Calculations on C₂HfSi (P3m1, No. 156) (+2.25% shear strain between [1-100] and [0001]) with PET-OMat-S (machine-learned potential) yield a strain energy of 0.466 meV per atom and a shear stress τ of 0.426 GPa.
With PBEsol, we obtain for a sheet of SnSb2Te4 (+1.5% uniaxial strain in its plane, at right angles to a shortest lattice vector) a strain energy of 1.219 meV per atom and a uniaxial stress (tension positive) of 1.156 N/m.
With PBE, we obtain for Ir₂NiPtSi₄ (Pm, No. 6) (on the lattice of Co2PtNiSi4) (remark: doubtful: the k-mesh, or the interpolation on it, may be too coarse) an electronic DOS in a window of about ±0.2 eV centered on the Fermi energy of 0.224 states/eV per atom.
As measured, unstrained Co5La (P6/mmm) has a = 5.105, c = 3.966 Å and a density of 8.03 g/cm³ (approximate). With PBEsol, we obtain for CaCu5-type Co₅La (+1% uniaxial strain along [1-100]) a unit cell dimension a of 4.976 Å, a c of 3.929 Å, a crystallographic density D_x of 8.612 g/cc, a mean nearest-neighbour distance of 2.497 Å, a shortest Co–neighbor distance in the first coordination shell of 2.419 Å and a distance from Co to its farthest first-shell neighbor of 2.488 Å.